DFT results

At the r2SCAN level, tetragonal Sr2Au4GeSi3 (space group P-4m2, no. 115) shows a resistivity times mean free path along worst axis of 23.9 ×10⁻¹⁶ Ω m². At the r2SCAN+rVV10 level, monoclinic K3Ho2ErSe6 (space group C2/m, no. 12) shows a mean electron mass of 0.51 m_e.